First-principles data

Na2Co5O10 (C2/m) by r2SCAN+U+rVV10 => density 5.05 g/cm³, energy above competing phases 47 meV/atom
W18CS35 (P3m1) by vdW-DF3-opt2 => formation energy -0.84 eV/atom
orthorhombic tungsten dioxide (Pnma), (101)-oriented surface by r2SCAN => surface energy 1.69 J/m2
scandium chromate (R-3) by HSE06 => calculated least direct gap 3.79 eV
CaZnPbAs2 (P-3m1), (0001)-oriented surface by r2SCAN+rVV10 => ionization energy 3.80 eV
PbTiO4 (Pca21) by r2SCAN+rVV10 => bulk modulus 169 GPa
CuGeAsTe (P2/m) by r2SCAN+rVV10 => bulk modulus 58 GPa
Cu3MgGaGeO6 (C2) by HSE06 => calculated least direct gap 2.56 eV, calculated band gap with spin-orbit coupling 2.55 eV